PBE0-D3(BJ)//ωB97X-D3(BJ) predicts that gas-phase ZrCl(NH2)3 fragmenting into Zr(NH2)3 and atomic chlorine (remark: not checked against measurements) has a BDE at 0 K of 5.16 eV. r2SCAN predicts that the Al-H pair (Al on Ir's site and interstitial H) in Ir (space group Fm-3m) (108-site supercell, 3.31 Å apart, sharing 3 host neighbours, H beside 6 Ir) has a V_rel(pair) − ΣV_rel(isolated defects) of 0.0 Å^3, a maximum host-atom displacement of 0.04 Å, a QTAIM atomic charge q(Al) of 2.24 e, a nearest Al–Ir separation of 2.71 Å, a displacement of Al from the ideal lattice site of 0.01 Å and a QTAIM atomic charge q(H) of 0.01 e. LAK on r²SCAN geometries predicts that an O atom (bonded to 1 In, 1 Ga and 1 Zn; 3.39 Å from the defect) at interstitial H (charge +1; as a hydroxyl; nearest metals Ga at 2.3 Å, In at 2.5 Å, In at 2.8 Å, In at 3.1 Å and Zn at 3.2 Å) in amorphous InGaZnO4 (cooled at 3 K/ps) (remark: such values missed their lab check; a learned potential made the glass) has a NQCC C_Q for ¹⁷O of -4.43 MHz. rev-vdW-DF2 gives O3 adsorbed on bare Cu(111) (coverage 1.14 per nm², reacted: split into O2 (on Cu) and O (on Cu), 1 O-O bond opened) (remark: the same calculation in r2SCAN+rVV10 missed its lab check; other products may be lower) an adsorption energy of the reacted state relative to the gas-phase molecule (negative if exothermic) of -4.00 eV. harmonic transition-state theory on RPBE//rev-vdW-DF2 predicts that H atom transfer from adsorbed MoH2 to the Si-terminated (112) surface of tetragonal MoSi2, leaving MoH* (remark: the barrier may be too low, as DFT didn't follow the whole path) has a log10 of the forward rate constant in s⁻¹ at 200 °C of 6.3, a log10 of the forward rate constant in s⁻¹ at 300 °C of 7.5, a log10 of the forward rate constant in s⁻¹ at 400 °C of 8.4 and a log₁₀(k_−1/s⁻¹), reverse step, per site with θ = 1 for each reacting adsorbate, T = 300 °C of 6.4. scalar-relativistic PBE0 gives the P + Ga system (two neutral atoms in free space) (most stable electronic state found, E = 0 for the dissociated atoms) (remark: not checked against measurements) an E_int at R = 1.1 Å of 43.02 eV, an E_int at R = 1.2 Å of 27.92 eV, an E_int at R = 1.3 Å of 17.72 eV, an E_int at R = 1.4 Å of 10.78 eV, an E_int at R = 1.5 Å of 6.091 eV and an E_int at R = 1.6 Å of 3.003 eV. r²SCAN+rVV10 predicts that the reaction O-H* + WCl5 → O-WCl4* + HCl on SiOCH model surface of methylated a-SiO2 (2.8 Si-CH3/nm², 1.4 OH/nm²) (1.45 nm² periodic slab model) (remark: this method missed its lab check on barriers; one patch of a glass that a learned potential made; the slab may have a lower form) has a barrier height measured from the adsorbed state of 0.64 eV and a transition-state level, with the zero of energy at the separated reactants of -0.28 eV. rev-vdW-DF2 gives CH3CH(CH3)NC(CH3)NC(CH3)CH3(ads) → CH3CH(CH3)NC(CH3)NC(CH2)CH3(ads) + H(ads) on NiAl(110) with mixed Al/Ni termination (remark: this method missed its lab check) a forward activation barrier from the adsorbed reactant of 0.76 eV and a transition-state energy referenced to the vapor-phase reactant of -0.93 eV. B2GP-PLYP-D3(BJ)//ωB97X-D3(BJ) predicts that the gas-phase dissociative ionization e⁻ + InMe(NMe3) → In(NMe3)⁺ + CH3 + 2 e⁻ (remark: not checked against measurements) has a thermochemical onset at 0 K of 6.89 eV. r²SCAN+rVV10 predicts that the Ru monomer on a monolayer of W strained pseudomorphically to Mo(110) (remark: this method missed its lab check on metal adatoms; the added element's arrangement is assumed) has an energy of adsorption from the free atom (negative for stable adsorption) of -6.668 eV. CCSD(T)//ωB97X-D3(BJ) gives the gas-phase dissociation InMe2(nPr) → InMe(nPr) + CH3 (remark: not checked against measurements) a BDE at 0 K of 2.71 eV. r²SCAN on r²SCAN+rVV10 geometries predicts that a surface Ru atom (bonded to H and 9 Ru; level with the adsorbate-free surface's top heavy atom; one of 6 alike) beside the adsorbed product of the step SiH3* → SiH2* + H* (earlier: SiH4 dissociates at its bond to H) on uncovered (0001) face of ruthenium (adsorbate coverage of 0.99 per nm²) (remark: the product may have lower forms) has an initial-state Bader charge of Ru (no core hole) of 0.02 e and a QTAIM charge of Ru in the presence of the core hole, including the hole's charge of -0.26 e. HSE06 gives the P_Ti defect in tetragonal perovskite TiPbO3 (using elemental reference phases for the atomic chemical potentials) (remark: a hybrid suits this metal reservoir poorly; not checked against measurements) a formation energy with the Fermi level at midgap of 3.56 eV, a preferred defect charge q with the electron chemical potential at mid-gap of 1 e, an energy of formation for net charge +1 with the electron chemical potential at the VBM of 1.99 eV, an energy of formation for net charge 0 with the electron chemical potential at the VBM of 4.68 eV and an energy of formation for net charge -1 with the electron chemical potential at the VBM of 7.68 eV. B2GP-PLYP-D3(BJ)//ωB97X-D3(BJ) predicts that Br⁻ formation from gaseous COBr2 by electron-induced ion-pair dissociation, leaving COBr⁺ (remark: not checked against measurements) has a thermochemical onset at 0 K of 7.37 eV. r²SCAN ΔSCF gives the C_O–V_O center in beta-Ga2O3 (charge 0, on the Ga site with 4 O at 1.84 to 1.87 Å, the O site with 3 Ga at 1.84 to 1.94 Å and the O site with 4 Ga at 1.87 to 2.07 Å, atom: C with 4 Ga at 1.92 to 1.96 Å, part of the defect) (remark: such values missed their lab check) an initial-state component of the C 1s XPS chemical shift, referenced to the carbon interstitial in the +4 charge state of -9.28 eV. r²SCAN with HSE06 band edges gives the Au_i defect in cubic In2O3 (remark: a lower state may be missing; spin-orbit coupling matters here, and is left out; less sure for a partly filled d or f shell; an unsure finite-size correction; the carriers may be the host's own; a charge may not be stable; the host's gap may be too narrow) an E(+4/+3) - E_VBM of 0.42 eV and an E_CBM - E(+4/+3) of 2.18 eV. transition-state theory on optB88-vdW//r²SCAN+rVV10 (no better than guessing on published processes) predicts that the initial uptake of Hf(NO3)4 with no inhibitor on non-crystalline MoO3 bearing 4.1 surface OH per nm² as a stand-in for the native oxide of Mo metal in comparison with non-crystalline SiO2 bearing 4.1 surface OH per nm² (precursor supplied at 10 Pa) (remark: r2SCAN+rVV10 missed its lab check on sticking probabilities; first steps on ideal surfaces, not a film's selectivity; one patch of a glass that a learned potential made; the limits are for a further step that takes 1 s or no time; the slab has a lower form; this approach missed its lab check on selectivity) has a lower bound on log10 of the oxidized Mo:SiO2 uptake-rate ratio at 150 °C of 0.0 and an upper limit of the common logarithm of the ratio of the uptake rate on oxidized molybdenum to that on SiO2 at 150 °C of 1.5. optB88-vdW//rev-vdW-DF2 predicts that Ta(NH2)(HF)F2* → Ta(NH2)F2* + HF* on TaN(10-11) (ε phase, N-term.) (remark: the same calculation in rev-vdW-DF2 missed its lab check; a reactant or product has no intact minimum) has a forward activation barrier from the adsorbed reactant of 0.10 eV. r²SCAN ΔSCF on r²SCAN+rVV10 geometries gives a surface Mg atom (bonded to 5 O, and to O of the adsorbate; 0.1 Å above the adsorbate-free surface's top heavy atom; one of 2 alike) beside reacted HCOOH (split into CHO2 (on Mg) and H (on O)) on bare MgO(100) (coverage 0.71 per nm²) (remark: its calibration, in a metal, may not carry over; other products may be lower) an EB(Mg 2p3/2) (adsorbate-free surface E_vac = 0, calibrated to one experimental line) of 53.84 eV. HSE06 predicts that interstitial O in amorphous In-Ga-O with an In/Ga atomic ratio of 2/1 (site with a peroxo group for q = 0, binding Ga (1.90 Å) and In (2.28 Å) through one O, Ga (1.89 Å) and In (2.48 Å) through the other) (remark: a learned potential made the glass; not checked against measurements, and a related check on crystals missed; the RPA puts such levels lower in energy; one site in one model) has an E_CBM - E(0/-2) of 0.66 eV. RPBE//r²SCAN+rVV10 gives the reaction HF(g) → HF(surface, split or whole) on (-111) surface of monoclinic ZrO2, bare at first, then loaded with 1.5 HF per nm² (in-plane supercell area: 1.33 nm2) (remark: not checked against measurements) an average reaction energy from zero to this coverage of -1.31 eV and an average ΔE of reaction over the coverage range from 0.8 per nm² to the present coverage of -1.27 eV. ωB97M-V//PBE0-D3(BJ) gives the gas-phase reaction P(OMe)3 → P(OMe)2 + OMe (remark: not checked against measurements) a bond dissociation enthalpy (BDE) at 298 K of 385.1 kJ mol⁻¹, a Gibbs free energy of reaction at 298 K and 1 bar of 332 kJ mol⁻¹, a Gibbs free energy of reaction at 500 K and 1 bar of 295 kJ mol⁻¹ and a Gibbs free energy of reaction at 700 K and 1 bar of 259 kJ mol⁻¹. HSE06 predicts that the Mn_Si defect in 4H-SiC (4H polytype, charge -1, spin 2, on the quasi-cubic site of Si, about Cs symmetry, nucleus: Si with 4 C at 1.87 to 1.90 Å, 3.05 Å from the atom with the most spin) has a spin density integrated over the atom's Voronoi cell of 0.004 electrons, a s-projected spin magnetization within the atom's PAW sphere of 0.003 electrons, a local p-channel spin population (PAW-sphere projection) of 0.003 electrons and a Nd↑ − Nd↓ in the atom's PAW sphere of -0.001 electrons. RPBE predicts that the vacancy-mediated Rh self-diffusion jump in orthorhombic Rh2Si (space group Pnma) (2.81 Å hop, Δr = (0.32, -0.5, 0.14) in fractional coordinates, from the Rh 4c site (NN Si, 2.39 Å) to a symmetry-equivalent site) (remark: not checked against measurements) has a saddle-point energy relative to the initial state of 1.79 eV. scalar-relativistic PBE0 predicts that an isolated pair of neutral In and Xe atoms (lowest electronic state found, head-on collision, by centre-of-mass energy) (remark: not checked against measurements) has a distance of closest approach at 1000 eV of 0.738 Å and a distance of closest approach at 3000 eV of 0.531 Å. transition-state theory on rev-vdW-DF2//r²SCAN+rVV10 gives the reaction [C4H9O3P]H* + MoF6 → [C4H9O3P]MoF5* + HF at a full inhibitor layer of butylphosphonic acid (bound by BuPO3H2 + OH* → PC4H10O3* + H2O; 5.4 per nm²), less one molecule per cell, on amorphous Al2O3 with 7.2 OH per 100 Å² of surface (at a gas pressure of 10 Pa, in a 1.11 nm² simulation cell) (remark: not checked against measurements; from a constrained structure, not a true saddle; one patch of a glass that a learned potential made; the reference layer relaxed to a lower form; the slab has a lower form; with estimated vibrations) an Arrhenius parameter Ea for the rate constant from the adsorbed state at 400 °C of 0.62 eV, a log10(k/s⁻¹) from the adsorbed state at 400 °C of 5.2 and a log10 of the reaction probability at 400 °C of -6.4. PBEsol gives the Zn_i defect in wurtzite AlN (ground-state configuration along the migration path) (remark: a rival form or path lies close; not checked against measurements) an Ω_rel for q = +2 with EF at the valence-band maximum of 12.2 Å^3 and a relaxation volume for q = +2, EF at the CBM of 25.4 Å^3. ωB97X-D3(BJ) predicts that gaseous CrO2F2⁻ (doublet, anion of: difluorodioxochromium) has a Hirshfeld partial charge on chromium of 0.64 e, a partial charge per O atom (Hirshfeld) of -0.45 e, a partial charge per F atom (Hirshfeld) of -0.37 e, a spin population (Hirshfeld) of the chromium atom of 0.99, a Hirshfeld spin population on each O atom of -0.04 and a Hirshfeld spin population on each F atom of 0.05. r2SCAN gives HfO2 with the monoclinic P21/c structure, Y acceptors on 6.25% of the cation sublattice, O-site vacancies (1.56%) providing charge compensation (coherent with the (001) plane of the polar phase at -3% biaxial strain, in its own most stable orientation, one SQS supercell (Hf30Y2O63)) (remark: not checked against measurements) a pseudocubic short-axis length of 4.894 Å, an intermediate axis length of the pseudocubic unit cell of 5.103 Å and a pseudocubic long-axis length of 5.423 Å. LDA gives Zn-Hf co-doped wurtzite AlN with 16.7% Zn and 16.7% Hf on the cation sites ((0001) film, εxx = εyy = +2%, single SQS cell (Al32Zn8Hf8N48), single ferroelectric domain) (remark: not checked against measurements) a stress-form piezoelectric constant (e33) of 3.00 C/m², a stress-form piezoelectric constant (e31) of -0.63 C/m², a stress-form piezoelectric constant (e15) of -0.21 C/m² and an e31,f piezoelectric coefficient of a substrate-clamped film of -2.46 C/m². LDA on r²SCAN geometries gives glide on (0001) with slip vector 1/3[1-100] in hexagonal InP (space group P6_3mc) (glide-set slip) (remark: not checked against measurements) a γus (normal relaxation only) of 1159 mJ/m² and a γ-surface energy at the full slip vector, atoms relaxed only perpendicular to the slip plane of -8.0 mJ/m². rev-vdW-DF2 predicts that the band of the antisymmetric N-H stretch of weakly hydrogen-bonded NH2 bonded to Hf and Si (one mode per cell) at the reacting site after the step N-HfCl3* + NH3 → N-HfCl2(NH2)* + HCl (earlier: HfCl4 binds at N-H and loses Cl as HCl) on β-Si3N4(0001) with 6.0 NH2/nm² and 6.0 NH/nm² (slab model with a cell area of 1.5 nm²) (remark: the product may have lower forms) has an average length of the bonds undergoing the stretching vibration of 1.022 Å.